Q: What does r²SCAN give for an O atom (bonded to 2 In, 1 Ga and 1 Zn; 2.52 Å from the defect) at an O vacancy (charge 0; the missing O was bonded to 2 In, 1 Ga and 1 Zn; nearest metals Zn at 1.5 Å, Ga at 1.6 Å, In at 2.3 Å, In at 2.6 Å and Zn at 3.8 Å) in a-InGaZnO<sub>4</sub> (low density, 5.53 g/cc) (remark: not checked against measurements; a learned potential made the glass; with the core hole its sign may differ)?
A: The initial-state O 1s core-level binding energy shift relative to the O average in the defect-free film is 0.12 eV and the initial-state O 1s core-level shift (CLS) from the same atom's binding energy in the pristine structure is 0.14 eV.

Task: estimate the r²SCAN result for an O atom (bonded to 3 In and 1 Ga; to 1 In, 1 Ga and 1 Zn without the defect; 2.55 Å from the defect) at interstitial H (charge -1; as H on metal; nearest metals Zn at 1.6 Å, Ga at 1.8 Å, In at 3.0 Å, Zn at 3.5 Å and In at 3.5 Å) in amorphous In-Ga-Zn oxide (In:Ga:Zn = 2:1:2) (remark: not checked against measurements; a learned potential made the glass; usually not the lowest form at this charge; includes a lasting rearrangement of the glass; without the cell's charged background, about 0.2 eV higher per unit of positive charge; with the core hole its sign may differ).
Answer: initial-state O 1s core-level binding energy shift relative to the O average in the defect-free film -0.33 eV and initial-state O 1s core-level shift (CLS) from the same atom's binding energy in the pristine structure 0.00 eV

Task: estimate the r²SCAN result for an O atom (bonded to 4 Zn; 4.00 Å from the defect) at an O vacancy holding two H (charge +2; as one H on metal and a hydroxyl; the missing O was bonded to 4 Zn; nearest metals Zn at 2.1 Å, Zn at 2.2 Å, Zn at 2.3 Å, Zn at 2.8 Å and Zn at 3.7 Å) in amorphous Ga-Zn oxide (Ga:Zn = 1:5) (remark: not checked against measurements; a learned potential made the glass; without the cell's charged background, about 0.2 eV higher per unit of positive charge; with the core hole its sign may differ).
Answer: initial-state O 1s core-level binding energy shift relative to the O average in the defect-free film 0.54 eV and initial-state O 1s core-level shift (CLS) from the same atom's binding energy in the pristine structure 0.19 eV

Q: What does r²SCAN give for an O atom (bonded to 2 In and 1 Ga; 3.89 Å from the defect) at an O vacancy (charge 0; the missing O was bonded to 1 In and 2 Ga; nearest metals Ga at 1.5 Å, Ga at 1.6 Å, In at 2.7 Å, Zn at 3.3 Å and In at 3.5 Å) in amorphous indium gallium zinc oxide with an atomic ratio of In:Ga:Zn = 1:3:2 (remark: not checked against measurements; a learned potential made the glass; with the core hole its sign may differ)?
A: The initial-state O 1s core-level binding energy shift relative to the O average in the defect-free film is -0.18 eV and the initial-state O 1s core-level shift (CLS) from the same atom's binding energy in the pristine structure is -0.04 eV.

Q: What does r²SCAN give for an O atom (bonded to 1 Ga and 3 Zn; 3.98 Å from the defect) at interstitial H (charge -1; as H on metal; nearest metals Zn at 1.7 Å, Zn at 1.8 Å, Zn at 1.9 Å, In at 3.3 Å and In at 3.3 Å) in amorphous indium gallium zinc oxide with an atomic ratio of In:Ga:Zn = 5:1:3 (remark: not checked against measurements; a learned potential made the glass; usually not the lowest form at this charge; without the cell's charged background, about 0.2 eV higher per unit of positive charge; with the core hole its sign may differ)?
A: The initial-state O 1s core-level binding energy shift relative to the O average in the defect-free film is 0.29 eV and the initial-state O 1s core-level shift (CLS) from the same atom's binding energy in the pristine structure is -0.27 eV.

Q: What does r²SCAN give for an O atom (bonded to 2 Ga; to 3 Ga without the defect; 2.00 Å from the defect) at an O vacancy holding one H (charge -1; as H on metal; the missing O was bonded to 3 Ga; nearest metals Ga at 2.1 Å, Ga at 2.2 Å, Ga at 2.3 Å, Ga at 3.1 Å and Ga at 3.7 Å) in amorphous indium gallium oxide with an atomic In:Ga ratio of 1:5 (remark: not checked against measurements; a learned potential made the glass; metals trap two of the electrons, and in HSE06 such forms are almost never as stable as charge +1; includes a lasting rearrangement of the glass; without the cell's charged background, about 0.2 eV higher per unit of positive charge; with the core hole its sign may differ)?
A: The initial-state O 1s core-level binding energy shift relative to the O average in the defect-free film is -1.01 eV and the initial-state O 1s core-level shift (CLS) from the same atom's binding energy in the pristine structure is -0.31 eV.

Task: estimate the r²SCAN result for an O atom (bonded to 1 In and 3 Zn; 3.19 Å from the defect) at interstitial H (charge -1; as a hydroxyl; nearest metals In at 2.6 Å, Zn at 2.7 Å, In at 2.8 Å, Zn at 2.8 Å and Zn at 2.9 Å) in amorphous indium zinc oxide with an atomic In:Zn ratio of 1:2 (remark: not checked against measurements; a learned potential made the glass; metals trap two of the electrons, and in HSE06 such forms are almost never as stable as charge +1; includes a lasting rearrangement of the glass; without the cell's charged background, about 0.2 eV higher per unit of positive charge; with the core hole its sign may differ).
Answer: initial-state O 1s core-level binding energy shift relative to the O average in the defect-free film -0.18 eV and initial-state O 1s core-level shift (CLS) from the same atom's binding energy in the pristine structure 0.00 eV

Q: What does r²SCAN give for an O atom (bonded to 3 In and 1 Zn; 3.42 Å from the defect) at an O vacancy (charge +2; the missing O was bonded to 3 In; nearest metals In at 2.4 Å, In at 2.6 Å, In at 2.9 Å, In at 2.9 Å and Zn at 3.2 Å) in amorphous indium gallium zinc oxide with an atomic ratio of In:Ga:Zn = 10:1:1 (remark: not checked against measurements; a learned potential made the glass; without the cell's charged background, about 0.2 eV higher per unit of positive charge; with the core hole its sign may differ)?
A: The initial-state O 1s core-level binding energy shift relative to the O average in the defect-free film is 0.53 eV and the initial-state O 1s core-level shift (CLS) from the same atom's binding energy in the pristine structure is 0.21 eV.

Q: What does r²SCAN give for an O atom (bonded to 3 In and 1 Zn; 3.04 Å from the defect) at interstitial H (charge +1; as a hydroxyl; nearest metals Zn at 2.3 Å, In at 2.4 Å, Ga at 2.5 Å, Zn at 2.7 Å and In at 3.0 Å) in amorphous indium gallium zinc oxide with an atomic ratio of In:Ga:Zn = 4:2:3 (remark: not checked against measurements; a learned potential made the glass; includes a lasting rearrangement of the glass; without the cell's charged background, about 0.2 eV higher per unit of positive charge; with the core hole its sign may differ)?
A: The initial-state O 1s core-level binding energy shift relative to the O average in the defect-free film is -0.40 eV and the initial-state O 1s core-level shift (CLS) from the same atom's binding energy in the pristine structure is 0.15 eV.

Q: What does r²SCAN give for an O atom (bonded to 3 In and 1 Ga; 2.56 Å from the defect) at interstitial H (charge -1; as a hydroxyl; nearest metals Ga at 2.4 Å, In at 2.6 Å, In at 2.6 Å, In at 2.6 Å and In at 2.9 Å) in amorphous indium gallium zinc oxide with an atomic ratio of In:Ga:Zn = 2:2:1 (remark: not checked against measurements; a learned potential made the glass; it may ionize in a larger cell; metals trap two of the electrons, and in HSE06 such forms are almost never as stable as charge +1; without the cell's charged background, about 0.2 eV higher per unit of positive charge; with the core hole its sign may differ)?
A: The initial-state O 1s core-level binding energy shift relative to the O average in the defect-free film is 0.01 eV and the initial-state O 1s core-level shift (CLS) from the same atom's binding energy in the pristine structure is -0.41 eV.

Q: What does r²SCAN give for an O atom (bonded to 2 Ga and 1 Zn; to 3 Ga and 1 Zn without the defect; 2.66 Å from the defect) at an O vacancy holding two H (charge 0; as two H on metals; the missing O was bonded to 1 In, 2 Ga and 1 Zn; nearest metals Ga at 1.8 Å, Ga at 2.1 Å, In at 2.1 Å, Zn at 2.6 Å and Zn at 3.6 Å) in amorphous indium gallium zinc oxide with an atomic ratio of In:Ga:Zn = 1:2:1 (remark: not checked against measurements; a learned potential made the glass; with the core hole its sign may differ)?
A: The initial-state O 1s core-level binding energy shift relative to the O average in the defect-free film is -0.69 eV and the initial-state O 1s core-level shift (CLS) from the same atom's binding energy in the pristine structure is -0.47 eV.

Task: estimate the r²SCAN result for an O atom (bonded to 1 In and 2 Zn; 3.89 Å from the defect) at an O vacancy holding one H (charge -1; as H on metal; the missing O was bonded to 1 Ga and 3 Zn; nearest metals Ga at 1.7 Å, Zn at 2.0 Å, Zn at 2.7 Å, Zn at 3.1 Å and Zn at 3.2 Å) in amorphous In-Ga-Zn oxide (In:Ga:Zn = 1:3:6) (remark: not checked against measurements; a learned potential made the glass; it may ionize in a larger cell; metals trap two of the electrons, and in HSE06 such forms are almost never as stable as charge +1; without the cell's charged background, about 0.2 eV higher per unit of positive charge; with the core hole its sign may differ).
Answer: initial-state O 1s core-level binding energy shift relative to the O average in the defect-free film -0.64 eV and initial-state O 1s core-level shift (CLS) from the same atom's binding energy in the pristine structure -0.20 eV

Q: What does r²SCAN give for an O atom (bonded to 2 In and 1 Ga; 3.39 Å from the defect) at an O vacancy (charge +2; the missing O was bonded to 1 In and 3 Zn; nearest metals Zn at 2.2 Å, In at 2.3 Å, Zn at 2.5 Å, Zn at 2.5 Å and Zn at 3.4 Å) in amorphous indium gallium zinc oxide with an atomic ratio of In:Ga:Zn = 3:1:2 (remark: not checked against measurements; a learned potential made the glass; without the cell's charged background, about 0.2 eV higher per unit of positive charge; with the core hole its sign may differ)?
A: The initial-state O 1s core-level binding energy shift relative to the O average in the defect-free film is 0.27 eV and the initial-state O 1s core-level shift (CLS) from the same atom's binding energy in the pristine structure is 0.23 eV.

Q: What does r²SCAN give for an O atom (bonded to 2 In and 2 Ga; 3.47 Å from the defect) at interstitial H (charge -1; as a hydroxyl; nearest metals Ga at 2.4 Å, Ga at 2.5 Å, In at 2.6 Å, Ga at 2.7 Å and In at 2.9 Å) in amorphous indium gallium zinc oxide with an atomic ratio of In:Ga:Zn = 1:4:1 (remark: not checked against measurements; a learned potential made the glass; metals trap two of the electrons, and in HSE06 such forms are almost never as stable as charge +1; includes a lasting rearrangement of the glass; without the cell's charged background, about 0.2 eV higher per unit of positive charge; with the core hole its sign may differ)?
A: The initial-state O 1s core-level binding energy shift relative to the O average in the defect-free film is -0.06 eV and the initial-state O 1s core-level shift (CLS) from the same atom's binding energy in the pristine structure is -0.25 eV.

Q: What does r²SCAN give for an O atom (bonded to 3 In and 1 Zn; 3.66 Å from the defect) at interstitial H (charge +1; as a hydroxyl; nearest metals In at 2.5 Å, In at 2.6 Å, In at 2.7 Å, In at 2.9 Å and In at 3.0 Å) in amorphous indium zinc oxide with an atomic In:Zn ratio of 5:1 (remark: not checked against measurements; a learned potential made the glass; without the cell's charged background, about 0.2 eV higher per unit of positive charge; with the core hole its sign may differ)?
A: The initial-state O 1s core-level binding energy shift relative to the O average in the defect-free film is -0.07 eV and the initial-state O 1s core-level shift (CLS) from the same atom's binding energy in the pristine structure is -0.09 eV.